LDA on rescaled PBEsol geometries predicts that the A-type step on the (111) surface of rhodium metal [Fm3̄m] (unreconstructed, one layer high) (remark: the same calculation in r2SCAN+rVV10 missed its lab check) has a step-edge energy per unit length normalised by that of the close-packed B-type edge (triangular microfacet) of 1.08 and a step formation energy β per unit length extrapolated to infinite terrace width from 6.2–13.1 Å wide terraces of 221.5 meV/Å.
LDA on rescaled PBEsol geometries predicts that the ledge along [011] on the (100) surface terminated by the Al layer of nickel monoaluminide [Pm3̄m] (unreconstructed, one layer high) (remark: the same calculation in r2SCAN+rVV10 missed its lab check; not converged with the slab's thickness or the k-mesh; sensitive to numerical error, as the lowest step costs so little) has a step energy per unit length normalized to that of the step along [010] of 7.57.
LDA on rescaled PBEsol geometries predicts that the step along the [011̄] direction, of the type produced by an offcut toward (111), on the (211)-oriented surface of molybdenum [Im3̄m] (unreconstructed, one layer high) (remark: the same calculation in r2SCAN+rVV10 missed its lab check; not converged with the slab's thickness or the k-mesh; depends on the convention for the terraces' area, here their perpendicular projection) has a step energy per unit length normalized to that of the step along [1̄11] of 1.12 and a step formation energy β per unit length extrapolated to infinite terrace width from 6.3–14.4 Å wide terraces of 82.2 meV/Å.
DFT (PBEsol) gives the step running along the [11̄0] direction on the (110) facet of tantalum [Im3̄m] (unreconstructed, one layer high) (remark: the same calculation in r2SCAN+rVV10 missed its lab check) a step energy per unit length normalized to that of the step along [001] of 1.36 and a step formation energy β per unit length extrapolated to infinite terrace width from 4.9–14.8 Å wide terraces of 196.9 meV/Å.
LDA on rescaled PBEsol geometries predicts that the B step (close-packed, with a triangular microfacet) on the (111) surface of Al3Sc (L12 structure, unreconstructed, one layer high) (remark: the same calculation in r2SCAN+rVV10 missed its lab check) has a ratio of step energies (this one's per length to that of the A step (close-packed, with a square microfacet)) of 1.08.
DFT (PBEsol) predicts that the step running along the [001] direction on the (110) facet of copper [Fm3̄m] (unreconstructed, one layer high) (remark: the same calculation in r2SCAN+rVV10 missed its lab check; not converged with the slab's thickness or the k-mesh; sensitive to numerical error, as the lowest step costs so little) has a step energy per unit length normalized to that of the step along [11̄0] of 26.64.
DFT (PBEsol) predicts that the step running along the [0001] direction on the (101̄0) facet of ruthenium [P6₃/mmc] (unreconstructed, one layer high) (remark: the same calculation in r2SCAN+rVV10 missed its lab check) has a step energy per unit length normalized to that of the step along [1̄21̄0] of 2.62 and a step formation energy β per unit length extrapolated to infinite terrace width from 4.0–14.8 Å wide terraces of 256.0 meV/Å.